Compound, Symmetry, Case, Functional, Remark, Result
organosilicate glass (SiCOH) with 25% of its bridges as Si-CH2-Si (Si32C16O48H32 model), -, "reaction Si-O + HCl → Si-Cl + H-O of one molecule with one Si-O bond, one bond chosen for a low TS, 1.63 Å long, coordination 2 O + 2 C at the attacked Si and 2 Si at the leaving O, angle at that O 134°", r2SCAN+rVV10, this method missed its lab check on reaction energies; the glass is a bond-switching model; the attacked bond doesn't fully break, "reaction energy (from the free gas and the empty glass, negative if favourable) 0.60 eV"
hexagonal La2O3, P-3m1, "interstitial N, in the lowest form on its migration path", HSE06 hybrid DFT, not checked against measurements, "relaxation volume (charge -3, Fermi level at the valence band top) 16.9 Å³; relaxation volume (charge -3, Fermi level at the conduction band bottom) 14.4 Å³"
Cu diffusion along the Σ7(321)[-111] STGB in fcc Au, -, -, DFT (PBEsol), the same calculation in r2SCAN missed its lab check, activation energy including any defect formation (along [-111]) 0.90 eV; activation energy including any defect formation (along [1-45]) 0.97 eV
amorphous HfO2 with 6.7 OH/nm², -, "reaction O-H* + Hf(NEtMe)4 → O-Hf(NEtMe)3* + HNEtMe (Hf(NEtMe)4 = tetrakis(ethylmethylamido)hafnium) at a full inhibitor layer of bis(dimethylamino)dimethylsilane (bound by SiMe2(NMe2)2 + H* → SiC4H12N* + C2H7N; 1.7 per nm²), lateral cell area 1.19 nm², under 10 Pa of gas", transition-state theory on rev-vdW-DF2//r2SCAN+rVV10, "not checked against measurements; a surface atom is drawn up, over an unknown barrier; an unconfirmed saddle; one patch of a glass that a learned potential made; with estimated vibrations", Arrhenius activation energy of the reaction from the adsorbed state (250 °C) 1.81 eV; log10 of the rate constant of the reaction from the adsorbed state in s⁻¹ (250 °C) -6.4; log10 of the reverse rate constant in s⁻¹ (250 °C) 3.7; log10 of the reaction probability per collision (250 °C) -19.8
free pair of neutral magnesium and tantalum atoms, -, "lowest-energy state found, with respect to the isolated atoms", scalar-relativistic PBE0, "not checked against measurements; lacks spin-orbit coupling, which matters here", interaction energy (2.6 Å apart) -0.378 eV
germanium-doped wurtzite Al0.75Sc0.25N (12.5% of the cation sites) with 4.17% compensating cation vacancies, -, "stress-free, Al28Sc12Ge6N48 SQS supercell, one configuration, monodomain", DFT (PBEsol), not checked against measurements, elastic constant C11 286 GPa; elastic constant C12 131 GPa; elastic constant C13 105 GPa; elastic constant C33 215 GPa; elastic constant C44 88 GPa
gaseous TiF4(SMe2)⁻, -, "doublet, anion of: (dimethyl sulfide)tetrafluorotitanium", ωB97X-D3(BJ), -, highest Hirshfeld spin population on one F atom 0.04; Hirshfeld spin population on the dimethyl sulfide ligand 0.01
beta-trisilicon tetranitride, No. 176, scandium dopant on a silicon site (Sc_Si), r2SCAN meta-GGA, -, Bader charge of the Sc atom (defect charge -1) 1.91 e; Bader charge of the Sc atom (defect charge -2) 1.74 e